Calculated properties

* HfN$_3$TiZr (Cm, no. 8): DFT (r2SCAN) calculated density 8.986 g/cc, average nearest-neighbor distance 2.202 Å
* ordered Ba$_{0.5}$Sr$_{0.5}$AsO$_3$ (Cm, no. 8): DFT (r2SCAN) calculated density 5.210 g/cc, average nearest-neighbor distance 1.931 Å, lattice parameter along the a axis 10.50 Å, b-axis length 5.448 Å, unit cell dimension c 6.039 Å, interaxial angle β in the conventional cell 119.7 deg
* Ag$_3$Al$_2$CoCu$_6$ (Cm, no. 8): DFT (r2SCAN) calculated density 8.414 g/cc, average nearest-neighbor distance 2.586 Å, lattice parameter along the a axis 13.61 Å, b-axis length 3.761 Å, unit cell dimension c 7.593 Å, interaxial angle β in the conventional cell 123.9 deg
* MgNi$_2$Sb$_2$Zr (R3m, no. 160): DFT (r2SCAN) calculated density 7.050 g/cc, average nearest-neighbor distance 2.601 Å, lattice parameter along the a axis 4.290 Å, unit cell dimension c 21.12 Å, average distance from the Mg site to its 10 nearest neighbors 2.865 Å
* IrRhV$_3$ (I4mm, no. 107): DFT (r2SCAN) calculated density 10.94 g/cc, average nearest-neighbor distance 2.530 Å
* Cs2O (R-3m): r2SCAN+D3(BJ) calculated density 4.696 g/cc, average nearest-neighbor distance 2.845 Å, lattice parameter along the a axis 4.166 Å, unit cell dimension c 39.78 Å, average distance from the Cs site to its 3 nearest neighbors 2.845 Å; vs experiment: Cs2O (hexagonal, R-3m): density 4.65 g/cm³ (298 K)
* MoRe$_3$S$_4$Te$_4$ (R3m, no. 160): DFT (r2SCAN) calculated density 8.173 g/cc, average nearest-neighbor distance 2.497 Å, lattice parameter along the a axis 7.141 Å, unit cell dimension c 17.85 Å, average distance from the Mo site to its 6 nearest neighbors 2.566 Å
* BIn$_2$NSc$_6$ (P4/mmm, no. 123): DFT (r2SCAN) calculated density 4.554 g/cc, average nearest-neighbor distance 2.452 Å, lattice parameter along the a axis 4.571 Å, unit cell dimension c 9.149 Å, average distance from the B site to its 6 nearest neighbors 2.304 Å
* AlMnRuZr (F$\bar{4}$3m, no. 216), +1.6% strain applied along the [001] axis: DFT-PBEsol calculated density 7.676 g/cc, average nearest-neighbor distance 2.681 Å, d$_{min}$(Al–first shell) 2.681 Å, largest Al–ligand distance in the first coordination shell 2.681 Å, mean transverse strain ε$_{trans}$ -0.536 %
* RuTi (Imma, no. 74): DFT (r2SCAN) calculated density 8.450 g/cc, average nearest-neighbor distance 2.607 Å, lattice parameter along the a axis 3.083 Å, b-axis length 4.204 Å, unit cell dimension c 9.032 Å, average distance from the Ti site to its 8 nearest neighbors 2.672 Å
* CdMg$_2$PbSeTe$_3$ (Pm, no. 6): hybrid DFT (HSE06) calculated density 5.044 g/cc, average nearest-neighbor distance 2.755 Å, lattice parameter along the a axis 7.724 Å, b-axis length 4.486 Å, unit cell dimension c 7.944 Å, interaxial angle β in the conventional cell 96.90 deg
* AgAlO$_6$Zr$_2$ (Pmm2, no. 25): DFT (r2SCAN) calculated density 5.112 g/cc, average nearest-neighbor distance 1.989 Å, lattice parameter along the a axis 3.589 Å, b-axis length 9.177 Å, unit cell dimension c 4.076 Å, average distance from the Ag site to its 8 nearest neighbors 2.625 Å
* As$_2$CaGe (I$\bar{4}$2d, no. 122): DFT-PBEsol calculated density 4.372 g/cc, average nearest-neighbor distance 2.546 Å, lattice parameter along the a axis 6.936 Å, unit cell dimension c 8.292 Å, average distance from the Ca site to its 4 nearest neighbors 2.953 Å
* CoHfMnRh (F$\bar{4}$3m, no. 216), +0.5% strain applied along the [001] axis: DFT (r2SCAN) calculated density 11.04 g/cc, average nearest-neighbor distance 2.683 Å, d$_{min}$(Hf–first shell) 2.683 Å, largest Hf–ligand distance in the first coordination shell 2.683 Å, mean transverse strain ε$_{trans}$ -0.198 %
* HfSe (Cmcm): DFT (r2SCAN) calculated density 11.19 g/cc, average nearest-neighbor distance 2.722 Å, lattice parameter along the a axis 3.443 Å, b-axis length 5.975 Å, unit cell dimension c 7.429 Å, average distance from the Hf site to its 8 nearest neighbors 2.902 Å
* A15 AuV$_3$, +2% strain applied along the [110] axis: DFT (r2SCAN) calculated density 10.16 g/cc, average nearest-neighbor distance 2.492 Å, d$_{min}$(V–first shell) 2.416 Å, largest V–ligand distance in the first coordination shell 3.026 Å, mean transverse strain ε$_{trans}$ -0.699 %